LDA (VWN) predicts that BaCaZr2O6 [Cmmm] (remark: doubtful: it includes the strain energy of another functional's geometry) has an energy relative to the P4/mmm (form 1) structure of -32.59 meV/atom.